Calculated properties

We ran TASK on hexagonal TaB2 (remark: not checked against measurements) and found that its areal ballistic conductance for transport normal to the (0001) plane is 1.33 ×10¹⁵ S/m², its areal ballistic conductance for transport normal to the (10-10) plane is 1.28 ×10¹⁵ S/m², its areal ballistic conductance for transport normal to the (11-20) plane is 1.30 ×10¹⁵ S/m², its areal ballistic conductance for transport normal to the (10-11) plane is 1.30 ×10¹⁵ S/m² and its ⟨G/A⟩ in the ballistic limit, averaged over all plane normals is 1.30 ×10¹⁵ S/m².
When one N2 molecule in amorphous Al2O3 (at one cell's lowest site, centred 1.64 Å from the nearest atom of the undisturbed glass, closest contact N to Al 2.45 Å) is calculated with PBE0-D3(BJ) on r2SCAN+rVV10 geometries (remark: not checked against measurements; a learned potential made the glass; bonds of the glass change; for the intact gas, which may also react with the glass), the solution energy E_sol (gas-phase reference, negative = bound) is 0.68 eV.
When the gas-phase dissociative electron attachment e⁻ + nHexNH2 → CH3CH2CH2CH2CH2CH2 + NH2⁻ (parent molecule: hexylamine) is calculated with ωB97M-V//ωB97X-D3(BJ) (remark: not checked against measurements), the 0 K thermochemical limit for the reaction is 2.96 eV.
When a C atom (bonded to 3 H and N) of intact adsorbed MeNH2 on adsorbate-free Rh (111) facet (surface coverage 1.01 nm⁻²) is calculated with RPBE ΔSCF on r2SCAN+rVV10 geometries (remark: its lab check passed, but had no case like this), the EB(C 1s) (EF = 0, calibrated to one experimental line) is 285.70 eV.
When TiCu2P (I41/amd) (r2SCAN structure) is calculated with r2SCAN + Boltzmann transport with a constant mean free path (remark: not checked against measurements), the Δρ⊥/ρ0 (orbital, averaged over three axes, Bλ = 100 T·nm) is 4.3 %, the Δρ⊥/ρ0 (orbital, averaged over three axes, Bλ = 1000 T·nm) is 97 %, the ordinary (orbital) longitudinal magnetoresistance averaged over three axes at a field–mean-free-path product of 100 T nm is 1.3 % and the ordinary (orbital) longitudinal magnetoresistance averaged over three axes at a field–mean-free-path product of 1000 T nm is 21 %.
We ran PBE0-D3(BJ)//ωB97X-D3(BJ) on the gas-phase dissociative ionization e⁻ + Mo(EtCp)2H → Mo(EtCp)2⁺ + H + 2 e⁻ (remark: not checked against measurements) and found that its 0 K thermochemical limit for the reaction is 8.17 eV.
When the ligand transfer F* + Hhfac → hfac* + HF, which hands hfac to a top Al atom (originally bonded to 6 F) on sixfold-coordinated site on the α-AlF3 (01-12) surface (1.92 nm² supercell) is calculated with r2SCAN+rVV10, the new O–Al bond length in the product is 1.79 angstrom.
We ran r2SCAN+rVV10 on the reaction CH3* + H* → CH4(g) (recombinative desorption) at neighbouring atoms of two dimers in one row (Ge-CH3 and Ge-H) on otherwise H-covered Si(001)-2×1 (2.36 nm² cell) (remark: not checked against measurements; a state with two lone dangling bonds may have a lower, spin-polarized form) and found that its reaction energy ΔEr to the isolated products is 1.31 eV, its reaction energy, final state = products on the surface before desorption is 1.17 eV and its E_des (product) is 0.14 eV.